Computed values

Si4O5N2/Si(001) interface, Si atom (bonded to 3 O at 1.59 to 1.63 Å and 1 N at 1.72 Å; 3.0 Å from the defect's centre; 0.9 Å into the amorphous Si4O5N2 from the interface) at an N vacancy (charge 0; spin moment 1 μB; 3.0 Å into the amorphous Si4O5N2 from the interface) in a stack by PBEsol ΔSCF on HSE06 geometries (remark: atoms' shifts narrowly missed their lab check; one small model of the interface; atoms move off their sites; the frozen core made Si's shifts 12% too large in test molecules) => initial-state term of ΔEB(Si 2p) relative to the same atom in the defect-free model 0.40 eV, final-state relaxation contribution to the Si 2p BE shift vs. the same atom with no defect -0.05 eV